Computed values

1. C-type O3Y2, substitutional iron impurity at the yttrium site (Fe_Y), charge +1, spin 2, on the Y site with 6 O at a mean 2.28 Å, about Ci symmetry, nucleus: Y with 6 O at 2.23 to 2.33 Å, 4.01 Å from the atom with the most spin, mean of 2 alike: PBEsol on HSE06 geometries (remark: hardly checked against measurements for such a metal; the isotropic part lacks core polarization) isotropic HFCC of ⁸⁹Y -0.65 MHz, anisotropic ⁸⁹Y hyperfine parameter b (A∥ = a + 2b) -0.16 MHz